First-principles data

Ti6SnPb (space group Amm2); DFT (LDA); average DOS within approximately ±0.4 eV of the Fermi level: 1.241 states/eV per atom
trigonal HfSTe (space group No. 164), Sb dopant on a Te site, 1/8 substitution; r2SCAN+D3(BJ); average DOS within approximately ±0.4 eV of the Fermi level: 0.255 states/eV per atom
NbMoSeTe3 (space group P3m1); rVV10; average DOS within approximately ±0.4 eV of the Fermi level: 0.535 states/eV per atom; DOS spin polarization near EF: -5.36 %; largest atomic spin magnetic moment: 0.351 Bohr magnetons
triclinic Mo2TiZr3N6 (space group No. 2), neutral N-site vacancy (next to 2 Mo, 1 Ti and 3 Zr), 36-site supercell; DFT (r2SCAN); average DOS within approximately ±0.4 eV of the Fermi level: 0.391 states/eV per atom
V5MoFe2 (space group I4/mmm), Cr substituting for Mo, 1 in 4; DFT (PBEsol); average DOS within approximately ±0.4 eV of the Fermi level: 0.800 states/eV per atom
tetragonal Al3GaZn4La2 (space group No. 115), neutral Zn-on-La antisite defect, 30-site supercell; hybrid DFT (HSE06); average DOS within approximately ±0.4 eV of the Fermi level: 0.266 states/eV per atom
211 MAX phase vanadium aluminum carbide, W dopant on a vanadium site, 1/16 substitution; DFT (r2SCAN); average DOS within approximately ±0.4 eV of the Fermi level: 0.525 states/eV per atom
ScCu4ZnAl2 (space group P4/mmm), Sn substituting for Al (8-fold site), 1 in 8; DFT (r2SCAN); average DOS within approximately ±0.4 eV of the Fermi level: 0.358 states/eV per atom
Zr3TaCr8 (space group Cm); DFT (r2SCAN); average DOS within approximately ±0.4 eV of the Fermi level: 0.640 states/eV per atom
hexagonal Fe3Zr2Si (space group No. 194), Hf dopant on a Zr site, 25% Hf substitution; WC; average DOS within approximately ±0.4 eV of the Fermi level: 0.695 states/eV per atom; DOS spin polarization near EF: -13.87 %; total spin moment per cell: 7.561 Bohr magnetons; largest atomic spin magnetic moment: 1.506 Bohr magnetons
tetragonal PdRu3Sc4 (space group No. 123); HISS; average DOS within approximately ±0.4 eV of the Fermi level: 0.390 states/eV per atom
MgHf3Pd4 (space group P4/mmm); MGGAC; average DOS within approximately ±0.4 eV of the Fermi level: 0.803 states/eV per atom
cubic PtCr4Mo (space group No. 216), neutral Mo-on-Pt antisite defect, 24-site supercell; hybrid DFT (HSE06); average DOS within approximately ±0.4 eV of the Fermi level: 0.708 states/eV per atom
hexagonal Hf4C2SbTe (space group No. 187); DFT (r2SCAN); average DOS within approximately ±0.4 eV of the Fermi level: 0.306 states/eV per atom
tetragonal CuAuNi2 (space group No. 99), Pd dopant on a Ni site (12-fold site), 1/16 substitution; DFT (r2SCAN); average DOS within approximately ±0.4 eV of the Fermi level: 0.765 states/eV per atom; DOS spin polarization near EF: -58.50 %; total spin moment per cell: 9.807 Bohr magnetons; largest atomic spin magnetic moment: 0.756 Bohr magnetons
tetragonal AlZnFe2 (space group No. 139); DFT (r2SCAN); average DOS within approximately ±0.4 eV of the Fermi level: 0.530 states/eV per atom; DOS spin polarization near EF: -39.19 %; largest atomic spin magnetic moment: 2.674 Bohr magnetons
tetragonal Sc10Ge4N3 (space group No. 139), S dopant on a N site (site 1 of 2), 1/6 substitution; hybrid DFT (HSE06); average DOS within approximately ±0.4 eV of the Fermi level: 0.543 states/eV per atom
trigonal Ga6Zr10C (space group No. 162); DFT (LDA); average DOS within approximately ±0.4 eV of the Fermi level: 0.861 states/eV per atom
triclinic Sn5Ge11 (space group No. 1), neutral Sn-site vacancy (site 1 of 5), 48-site supercell; DFT (r2SCAN); average DOS within approximately ±0.4 eV of the Fermi level: 0.154 states/eV per atom
tetragonal CoRuLaB2 (space group No. 119), neutral Co-on-Ru antisite defect, 25-site supercell; DFT (PBEsol); average DOS within approximately ±0.4 eV of the Fermi level: 0.435 states/eV per atom
hexagonal Al3NiTa2 (space group No. 194); DFT (PBEsol); average DOS within approximately ±0.4 eV of the Fermi level: 0.448 states/eV per atom; arithmetic mean of the Voigt and Reuss shear moduli: 124.8 GPa; Hill-averaged Young's modulus: 304.2 GPa; C11: 340.0 GPa; C12: 81.43 GPa; C13: 104.2 GPa
orthorhombic Zn4Eu2SiGe3 (space group No. 38); PBEsol+D3(BJ)+U; average DOS within approximately ±0.4 eV of the Fermi level: 0.311 states/eV per atom; DOS spin polarization near EF: 11.12 %; largest atomic spin magnetic moment: 6.729 Bohr magnetons
cubic Ir4YMg (space group No. 216), Pt dopant on an Ir site, 3.12% Pt substitution; hybrid DFT (HSE06); average DOS within approximately ±0.4 eV of the Fermi level: 0.599 states/eV per atom
MgLaPt4Al2 (space group R-3m), neutral Pt interstitial, 32-atom cell; r2SCAN+SOC; average DOS within approximately ±0.4 eV of the Fermi level: 0.360 states/eV per atom
B2 NiMn (space group Pm-3m), Pb substituting for Mn, 1 in 16; vdW-DF-cx; average DOS within approximately ±0.4 eV of the Fermi level: 0.770 states/eV per atom; DOS spin polarization near EF: -40.20 %; total spin moment per cell: 65.29 Bohr magnetons; largest atomic spin magnetic moment: 3.639 Bohr magnetons
trigonal Sn2TaSSe5 (space group No. 156), neutral Se-site vacancy (site 4 of 5), 36-site supercell; HISS; average DOS within approximately ±0.4 eV of the Fermi level: 0.202 states/eV per atom
rhombohedral VHf3N4 (space group No. 166), W dopant on a Hf site (site 1 of 3), 5.56% W substitution; hybrid DFT (HSE06) (remark: doubtful: the cell isn't fully relaxed); average DOS within approximately ±0.4 eV of the Fermi level: 0.246 states/eV per atom
triclinic BiIrSr2O6 (space group No. 2); DFT (LDA) (remark: not the ground state); average DOS within approximately ±0.4 eV of the Fermi level: 0.543 states/eV per atom; DOS spin polarization near EF: -10.88 %; largest atomic spin magnetic moment: 0.430 Bohr magnetons
hexagonal VMoS2Se2 (space group No. 187); AM05; average DOS within approximately ±0.4 eV of the Fermi level: 0.434 states/eV per atom; DOS spin polarization near EF: -19.05 %; largest atomic spin magnetic moment: 0.653 Bohr magnetons
gamma′-trinickel aluminide (space group No. 221), In dopant on an Al site, 25% In substitution; hybrid DFT (HSE06); average DOS within approximately ±0.4 eV of the Fermi level: 0.269 states/eV per atom; DOS spin polarization near EF: 1.22 %; total spin moment per cell: 4.903 Bohr magnetons; largest atomic spin magnetic moment: 0.537 Bohr magnetons
Ca2Mg3Zn (space group P63/mmc); DFT (r2SCAN); average DOS within approximately ±0.4 eV of the Fermi level: 0.540 states/eV per atom
Ta2Nb2MoSe10 (space group R3m), neutral Se vacancy (site 2 of 10), 45-atom cell; HISS; average DOS within approximately ±0.4 eV of the Fermi level: 0.412 states/eV per atom